Simulation summary

PBE0@PBE gives SnF2 (space group P41212) a calculated widest gap near the Fermi level of 4.857 eV and a calculated gap between filled and empty levels of 4.857 eV.
GGA-PBE predicts that ZnMgSi2N4 (space group P21) has a calculated widest gap near the Fermi level of 3.506 eV and a calculated gap between filled and empty levels of 3.506 eV.
Experiment gives unstrained CuGaSe2 (chalcopyrite, I-42d) a band gap of 1.68 eV (300 K). RPBE gives chalcopyrite CGSe (+1.2% biaxial strain in the (001) plane) a calculated widest gap near the Fermi level of 0.403 eV and a calculated gap between filled and empty levels of 0.403 eV.
HSE predicts that Cs substituting for Rb in RbCdScN2 (space group Pmm2) (1 in 6) has a calculated widest gap near the Fermi level of 1.168 eV and a calculated gap between filled and empty levels of 1.168 eV.